{"compound": "a-SiO2 with a surface OH coverage of 4.1 per nm²", "system": "reaction O-H* + MoCl5 → O-MoCl4* + HCl, 1.45 nm² supercell", "method": "optB88-vdW//r2SCAN+rVV10", "remark": "r2SCAN+rVV10 missed its lab check on barriers; a lower path may exist; one patch of a glass that a learned potential made; the slab has a lower form", "surface reaction barrier starting from the adsorbed state [eV]": 0.56, "apparent activation energy relative to the separated reactants [eV]": -0.62}
{"compound": "dimer-reconstructed Si(100)-(2×1) surface with each dimer atom capped by one Cl", "system": "etch step (*Si)2(*SiCl)Si• + C2F6(g) → (*Si)2(*SiCl)SiF + CF3(CF2)(g) (the dangling bond taking F from C2F6), 1.18 nm² surface cell", "method": "HSE06-D3(BJ)//r2SCAN+rVV10 with a ωB97M-V cluster correction", "remark": "r2SCAN+rVV10 missed its lab check on barriers; semilocal DFT tends to lower or remove radicals' barriers", "E(TS) − E(adsorbed state) [eV]": 1.38, "E_TS relative to the separated reactants [eV]": 1.20, "reverse activation barrier relative to the adsorbed products [eV]": 1.77, "overall activation energy with desorption included, taken as the largest climb from any state to a later one [eV]": 1.38}